Calculated properties

(100)-oriented Bi$_{2}$AuTh$_{4}$As surface (#123) | r2SCAN+rVV10 | specific surface energy: 1.0 J/m2
(10-10)-oriented Sc$_{4}$Ba$_{3}$O$_{9}$ surface (#163) | r2SCAN meta-GGA | specific surface energy: 1.1 J/m2
(10-10)-oriented AlCr$_{2}$Ti$_{2}$C$_{3}$ surface (#194) | DFT (PBEsol) | specific surface energy: 2.2 J/m2
(100)-oriented Au$_{17}$Ag$_{12}$ surface (#217) | r2SCAN meta-GGA | specific surface energy: 0.8 J/m2
(13-3)-oriented Ga$_{2}$TeSe$_{2}$ surface (#9) | r2SCAN+rVV10 | specific surface energy: 0.5 J/m2
(100)-oriented Fe$_{2}$GeO$_{5}$ surface (#10) | r2SCAN meta-GGA | specific surface energy: 0.8 J/m2
TiW (Fd-3m), (111) surface | r2SCAN+rVV10 | specific surface energy: 2.9 J/m2
(211)-oriented PdSrSi surface (#198) | r2SCAN meta-GGA | specific surface energy: 1.1 J/m2
(171)-oriented TiAlLa$_{4}$LiO$_{10}$ surface (#36) | r2SCAN meta-GGA | specific surface energy: 1.1 J/m2
(21-1)-oriented ReV$_{8}$Ge surface (#10) | DFT (PBEsol) | specific surface energy: 2.7 J/m2
Ni4Nb2O9 (Pbcn), (110) surface | r2SCAN+U | specific surface energy: 1.2 J/m2
Mn2Co3 (R-3m), (10-14) surface | r2SCAN meta-GGA | specific surface energy: 2.4 J/m2